Simulation summary

delta-AuSn
functional: r²SCAN
vibrational Helmholtz free energy at 50 K: 14 meV atom⁻¹
vibrational Helmholtz free energy at 100 K: 5 meV atom⁻¹
vibrational Helmholtz free energy at 200 K: -29 meV atom⁻¹
vibrational Helmholtz free energy at 298 K: -75 meV atom⁻¹
vibrational Helmholtz free energy at 600 K: -260 meV atom⁻¹
vibrational Helmholtz free energy at 1000 K: -566 meV atom⁻¹

orthorhombic Ba₂SiO₄ (#62)
functional: r²SCAN
vibrational Helmholtz free energy at 50 K: 65 meV atom⁻¹
vibrational Helmholtz free energy at 100 K: 62 meV atom⁻¹
vibrational Helmholtz free energy at 200 K: 47 meV atom⁻¹
vibrational Helmholtz free energy at 298 K: 25 meV atom⁻¹
vibrational Helmholtz free energy at 600 K: -79 meV atom⁻¹
vibrational Helmholtz free energy at 1000 K: -271 meV atom⁻¹

Sr₂NiTeO₆ (#14)
functional: r2SCAN+U
vibrational Helmholtz free energy at 50 K: 60 meV atom⁻¹
vibrational Helmholtz free energy at 100 K: 58 meV atom⁻¹
vibrational Helmholtz free energy at 200 K: 47 meV atom⁻¹
vibrational Helmholtz free energy at 298 K: 28 meV atom⁻¹
vibrational Helmholtz free energy at 600 K: -66 meV atom⁻¹
vibrational Helmholtz free energy at 1000 K: -248 meV atom⁻¹

NH₄LiBeF₄ (#33)
functional: r²SCAN
vibrational Helmholtz free energy at 50 K: 167 meV atom⁻¹
vibrational Helmholtz free energy at 100 K: 166 meV atom⁻¹
vibrational Helmholtz free energy at 200 K: 158 meV atom⁻¹
vibrational Helmholtz free energy at 298 K: 145 meV atom⁻¹
vibrational Helmholtz free energy at 600 K: 77 meV atom⁻¹
vibrational Helmholtz free energy at 1000 K: -57 meV atom⁻¹

Li2AgSbS4 (I-4)
functional: r²SCAN
vibrational Helmholtz free energy at 50 K: 40 meV atom⁻¹
vibrational Helmholtz free energy at 100 K: 36 meV atom⁻¹
vibrational Helmholtz free energy at 200 K: 18 meV atom⁻¹
vibrational Helmholtz free energy at 298 K: -10 meV atom⁻¹
vibrational Helmholtz free energy at 600 K: -135 meV atom⁻¹
vibrational Helmholtz free energy at 1000 K: -359 meV atom⁻¹

CrP2S7 (C2)
functional: r2SCAN+rVV10
vibrational Helmholtz free energy at 50 K: 48 meV atom⁻¹
vibrational Helmholtz free energy at 100 K: 45 meV atom⁻¹
vibrational Helmholtz free energy at 200 K: 29 meV atom⁻¹
vibrational Helmholtz free energy at 298 K: 5 meV atom⁻¹
vibrational Helmholtz free energy at 600 K: -108 meV atom⁻¹
vibrational Helmholtz free energy at 1000 K: -317 meV atom⁻¹

CrVO4-type TiPO₄ (#63)
functional: r2SCAN+U
vibrational Helmholtz free energy at 50 K: 94 meV atom⁻¹
vibrational Helmholtz free energy at 100 K: 93 meV atom⁻¹
vibrational Helmholtz free energy at 200 K: 88 meV atom⁻¹
vibrational Helmholtz free energy at 298 K: 76 meV atom⁻¹
vibrational Helmholtz free energy at 600 K: 10 meV atom⁻¹
vibrational Helmholtz free energy at 1000 K: -129 meV atom⁻¹

SrSe₂F₁₀ (#15)
functional: r2SCAN+rVV10
vibrational Helmholtz free energy at 50 K: 52 meV atom⁻¹
vibrational Helmholtz free energy at 100 K: 49 meV atom⁻¹
vibrational Helmholtz free energy at 200 K: 36 meV atom⁻¹
vibrational Helmholtz free energy at 298 K: 13 meV atom⁻¹
vibrational Helmholtz free energy at 600 K: -93 meV atom⁻¹
vibrational Helmholtz free energy at 1000 K: -292 meV atom⁻¹

SrHg₂O₂Cl₂ (#14)
functional: r²SCAN
vibrational Helmholtz free energy at 50 K: 35 meV atom⁻¹
vibrational Helmholtz free energy at 100 K: 30 meV atom⁻¹
vibrational Helmholtz free energy at 200 K: 8 meV atom⁻¹
vibrational Helmholtz free energy at 298 K: -24 meV atom⁻¹
vibrational Helmholtz free energy at 600 K: -164 meV atom⁻¹
vibrational Helmholtz free energy at 1000 K: -408 meV atom⁻¹

V3AlC2 (P63/mmc)
functional: r²SCAN
vibrational Helmholtz free energy at 50 K: 76 meV atom⁻¹
vibrational Helmholtz free energy at 100 K: 75 meV atom⁻¹
vibrational Helmholtz free energy at 200 K: 70 meV atom⁻¹
vibrational Helmholtz free energy at 298 K: 57 meV atom⁻¹
vibrational Helmholtz free energy at 600 K: -14 meV atom⁻¹
vibrational Helmholtz free energy at 1000 K: -163 meV atom⁻¹

C₈H₁₀CoN₄O₆S₂ (#2)
functional: r2SCAN+rVV10
vibrational Helmholtz free energy at 50 K: 185 meV atom⁻¹
vibrational Helmholtz free energy at 100 K: 184 meV atom⁻¹
vibrational Helmholtz free energy at 200 K: 178 meV atom⁻¹
vibrational Helmholtz free energy at 298 K: 168 meV atom⁻¹
vibrational Helmholtz free energy at 600 K: 117 meV atom⁻¹
vibrational Helmholtz free energy at 1000 K: 8 meV atom⁻¹

SmZrF₇ (#14)
functional: r²SCAN
vibrational Helmholtz free energy at 50 K: 48 meV atom⁻¹
vibrational Helmholtz free energy at 100 K: 45 meV atom⁻¹
vibrational Helmholtz free energy at 200 K: 31 meV atom⁻¹
vibrational Helmholtz free energy at 298 K: 8 meV atom⁻¹
vibrational Helmholtz free energy at 600 K: -103 meV atom⁻¹
vibrational Helmholtz free energy at 1000 K: -308 meV atom⁻¹

krausite (KFe(SO₄)₂·H₂O)
functional: r2SCAN+U
vibrational Helmholtz free energy at 50 K: 118 meV atom⁻¹
vibrational Helmholtz free energy at 100 K: 116 meV atom⁻¹
vibrational Helmholtz free energy at 200 K: 107 meV atom⁻¹
vibrational Helmholtz free energy at 298 K: 91 meV atom⁻¹
vibrational Helmholtz free energy at 600 K: 15 meV atom⁻¹
vibrational Helmholtz free energy at 1000 K: -136 meV atom⁻¹

YAlWO₆ (#163)
functional: r²SCAN
vibrational Helmholtz free energy at 50 K: 74 meV atom⁻¹
vibrational Helmholtz free energy at 100 K: 73 meV atom⁻¹
vibrational Helmholtz free energy at 200 K: 65 meV atom⁻¹
vibrational Helmholtz free energy at 298 K: 51 meV atom⁻¹
vibrational Helmholtz free energy at 600 K: -27 meV atom⁻¹
vibrational Helmholtz free energy at 1000 K: -185 meV atom⁻¹

BaAu₂SnS₄ (#20)
functional: r2SCAN+rVV10
vibrational Helmholtz free energy at 50 K: 30 meV atom⁻¹
vibrational Helmholtz free energy at 100 K: 24 meV atom⁻¹
vibrational Helmholtz free energy at 200 K: 0.0 meV atom⁻¹
vibrational Helmholtz free energy at 298 K: -35 meV atom⁻¹
vibrational Helmholtz free energy at 600 K: -183 meV atom⁻¹
vibrational Helmholtz free energy at 1000 K: -439 meV atom⁻¹

alpha-Al₂O₃
functional: r²SCAN
vibrational Helmholtz free energy at 50 K: 93 meV atom⁻¹
vibrational Helmholtz free energy at 100 K: 93 meV atom⁻¹
vibrational Helmholtz free energy at 200 K: 90 meV atom⁻¹
vibrational Helmholtz free energy at 298 K: 83 meV atom⁻¹
vibrational Helmholtz free energy at 600 K: 28 meV atom⁻¹
vibrational Helmholtz free energy at 1000 K: -96 meV atom⁻¹